Relaxed structures from a DFT study of Re at the Σ5 (210)[001] symmetric tilt grain boundary in fcc Cu

They can include metastable forms and reference structures, such as a clean host or a free molecule. Learned potentials proposed many of the starting structures, and made any amorphous part.

A slab (Cu179Re, net moment 3.4 μB), relaxed in r2SCAN with the first 30 atoms held:
180
Lattice="10.727 0 0 3.5757 7.9954 0 0 0 36.25" pbc="T T F"
Cu 2.678 0.809 16.051
Cu 6.254 0.809 16.051
Cu 9.829 0.809 16.051
Cu 4.466 4.806 16.051
Cu 8.042 4.806 16.051
Cu 11.617 4.806 16.051
Cu 4.466 2.399 16.594
Cu 8.042 2.399 16.594
Cu 11.617 2.399 16.594
Cu 6.254 6.396 16.594
Cu 9.829 6.396 16.594
Cu 13.405 6.396 16.594
Cu 2.678 3.949 17.728
Cu 6.254 3.949 17.728
Cu 9.829 3.949 17.728
Cu 4.466 7.947 17.728
Cu 8.042 7.947 17.728
Cu 11.617 7.947 17.728
Cu 4.466 2.401 18.861
Cu 8.042 2.401 18.861
Cu 11.617 2.401 18.861
Cu 6.254 6.399 18.861
Cu 9.829 6.399 18.861
Cu 13.405 6.399 18.861
Cu 2.678 0.811 19.405
Cu 6.254 0.811 19.405
Cu 9.829 0.811 19.405
Cu 4.466 4.809 19.405
Cu 8.042 4.809 19.405
Cu 11.617 4.809 19.405
Re 2.676 0.097 5.638
Cu 6.253 5.66 6.425
Cu 0.836 1.608 6.467
Cu 4.515 1.617 6.462
Cu 8.037 1.623 6.487
Cu 2.644 5.59 6.472
Cu 9.856 5.598 6.475
Cu 2.672 3.167 7.106
Cu 4.401 7.188 7.106
Cu 8.101 7.197 7.105
Cu 6.267 3.22 7.162
Cu 9.814 3.204 7.17
Cu 11.616 7.195 7.169
Cu 6.273 0.791 7.934
Cu 9.804 0.787 7.935
Cu 4.464 4.778 7.881
Cu 8.035 4.808 7.903
Cu 11.618 4.762 7.908
Cu 2.676 0.828 8.027
Cu 4.481 2.433 8.771
Cu 8.038 2.428 8.768
Cu 11.598 2.422 8.781
Cu 6.245 6.413 8.767
Cu 9.837 6.409 8.764
Cu 13.397 6.401 8.761
Cu 2.678 3.998 9.536
Cu 6.254 4.021 9.547
Cu 0.872 0.008 9.557
Cu 4.478 0.011 9.555
Cu 8.041 0.011 9.571
Cu 9.822 4.014 9.56
Cu 4.461 5.595 10.338
Cu 8.041 5.605 10.345
Cu 11.618 5.591 10.349
Cu 2.679 1.612 10.378
Cu 6.257 1.609 10.359
Cu 9.82 1.608 10.363
Cu 4.468 3.207 11.162
Cu 8.037 3.209 11.161
Cu 11.616 3.207 11.166
Cu 6.251 7.202 11.157
Cu 9.83 7.198 11.156
Cu 13.403 7.196 11.155
Cu 2.68 4.8 11.947
Cu 6.251 4.809 11.945
Cu 0.886 0.808 11.952
Cu 4.468 0.807 11.953
Cu 8.039 0.808 11.959
Cu 9.826 4.804 11.955
Cu 2.678 2.418 12.767
Cu 6.253 2.418 12.761
Cu 9.826 2.416 12.761
Cu 4.463 6.411 12.75
Cu 8.04 6.412 12.752
Cu 11.617 6.41 12.751
Cu 2.677 0.016 13.568
Cu 6.253 0.014 13.565
Cu 9.829 0.015 13.566
Cu 4.467 4.015 13.568
Cu 8.038 4.015 13.568
Cu 11.617 4.014 13.57
Cu 0.89 1.6 14.326
Cu 4.466 1.601 14.325
Cu 8.04 1.601 14.328
Cu 2.677 5.598 14.323
Cu 6.253 5.599 14.323
Cu 9.829 5.599 14.325
Cu 2.679 3.242 15.168
Cu 6.254 3.242 15.166
Cu 9.829 3.241 15.164
Cu 4.466 7.236 15.161
Cu 8.041 7.237 15.161
Cu 11.618 7.236 15.161
Cu 2.677 3.24 20.295
Cu 6.254 3.239 20.296
Cu 9.83 3.241 20.295
Cu 4.466 7.24 20.293
Cu 8.042 7.239 20.294
Cu 11.617 7.24 20.293
Cu 0.89 1.602 21.133
Cu 4.464 1.602 21.133
Cu 8.042 1.603 21.134
Cu 2.677 5.601 21.13
Cu 6.253 5.6 21.131
Cu 9.829 5.601 21.133
Cu 2.677 0.019 21.886
Cu 6.251 0.019 21.885
Cu 9.829 0.019 21.886
Cu 4.464 4.016 21.883
Cu 8.041 4.016 21.885
Cu 11.616 4.017 21.886
Cu 2.676 2.418 22.705
Cu 6.25 2.416 22.705
Cu 9.83 2.417 22.706
Cu 4.465 6.417 22.7
Cu 8.038 6.415 22.701
Cu 11.616 6.418 22.701
Cu 0.891 0.811 23.509
Cu 4.461 0.81 23.508
Cu 8.039 0.811 23.509
Cu 2.678 4.812 23.504
Cu 6.251 4.807 23.503
Cu 9.826 4.809 23.506
Cu 4.462 3.211 24.291
Cu 8.039 3.209 24.291
Cu 11.618 3.213 24.294
Cu 6.252 7.208 24.295
Cu 9.824 7.21 24.292
Cu 13.407 7.211 24.293
Cu 2.676 1.606 25.111
Cu 6.245 1.607 25.106
Cu 9.833 1.608 25.106
Cu 4.469 5.609 25.099
Cu 8.034 5.605 25.102
Cu 11.615 5.61 25.096
Cu 0.897 0.008 25.91
Cu 4.453 0.007 25.91
Cu 8.039 0.008 25.904
Cu 2.678 4.009 25.899
Cu 6.247 4.002 25.902
Cu 9.827 4.003 25.902
Cu 4.449 2.414 26.695
Cu 8.038 2.417 26.689
Cu 11.626 2.416 26.693
Cu 6.25 6.426 26.706
Cu 9.821 6.415 26.687
Cu 13.406 6.418 26.687
Cu 6.244 0.816 27.487
Cu 9.832 0.821 27.487
Cu 4.457 4.824 27.483
Cu 8.039 4.821 27.485
Cu 11.615 4.823 27.479
Cu 2.671 0.794 27.557
Cu 2.671 3.183 28.335
Cu 6.25 3.177 28.337
Cu 9.825 3.197 28.336
Cu 4.493 7.2 28.349
Cu 8.005 7.196 28.349
Cu 11.614 7.178 28.327
Cu 6.246 5.575 29.041
Cu 0.874 1.615 29.061
Cu 4.467 1.605 29.059
Cu 8.042 1.608 29.079
Cu 2.687 5.61 29.078
Cu 9.814 5.613 29.08
Cu 6.263 0.021 29.748
Cu 9.813 0.019 29.748
Cu 4.457 4.014 29.757
Cu 8.037 4.021 29.761
Cu 11.617 4.033 29.756
